Crystal & Space group & System & Method & Calculated band-gap energy [eV] \\
\hline
HfPd2Si2 & I4/mmm & on the lattice of HfNi2Si2 & WC & 0.00 \\
Ni3OsAl4 & Im-3m, #229 & - & vdW-DF-C09 & 0.00 \\
T2-MgAl2C2 & - & - & PBEsol & 1.66 \\
ordered AlP0.5Sb0.5 & P3m1, #156 & - & PBEsol & 0.23 \\